First-principles data

Q: What does r2SCAN+SOC give for ordered Cs₀.₅Na₀.₅AlCl₄ (R-3, No. 148)?
A: The valence spin splitting is 0.00 meV, the valence spin splitting coefficient α is 0.00 eV Å, the conduction spin splitting is 0.00 meV and the conduction spin splitting coefficient α is 0.00 eV Å.

Task: estimate the r2SCAN+SOC result for K₅HF₄ (R-3m, No. 166).
Answer: valence spin splitting 0.00 meV, valence spin splitting coefficient α 0.00 eV Å, conduction spin splitting 0.00 meV and conduction spin splitting coefficient α 0.00 eV Å

Q: What does r2SCAN+SOC give for C₁₅H₁₄BrN₂O₃V (Pc, No. 7)?
A: The valence spin splitting is 4 meV and the conduction spin splitting is 0.00 meV.

Task: estimate the r2SCAN+SOC result for Y₃AgGeS₇ (P6₃, No. 173).
Answer: valence spin splitting 4 meV and conduction spin splitting 1 meV